Calculated properties

* Zr5Te4 (I4/m), (001) in-plane biaxial strain of -3%: optB86b-vdW calculated energy band gap 0.00 eV
* Zr6PdSe2 (P-62m), under an applied pressure of 5 GPa: r2SCAN+SOC calculated energy band gap 0.00 eV